1. theta-aluminium oxide, pair made of a Hf substitutional on Al and a Hf substitutional on Al, charge +1, spin 1/2, on the Al site with 6 O at a mean 1.93 Å and the Al site with 6 O at a mean 1.93 Å, about Cs symmetry, nucleus: Al with 4 O at 1.74 to 1.78 Å, 3.25 Å from the atom with the most spin, mean of 2 alike: PBEsol on HSE06 geometries (remark: the isotropic part lacks core polarization) isotropic hyperfine parameter a for ²⁷Al 11.7 MHz, ²⁷Al anisotropic hyperfine constant b (A∥ = a + 2b) 0.55 MHz
2. wurtzite aluminium nitride (P6₃mc), pair made of a Zn substitutional on Al and a Zn substitutional on Al, charge 0, spin 1, about Cs symmetry, nucleus: Al with 4 N at 1.87 to 1.90 Å, 4.38 Å from the atom with the most spin, mean of 2 alike: DFT-HSE06 (remark: sensitive to the k-mesh; the isotropic part lacks core polarization) isotropic hyperfine parameter a for ²⁷Al -12.3 MHz, ²⁷Al anisotropic hyperfine constant b (A∥ = a + 2b) 0.56 MHz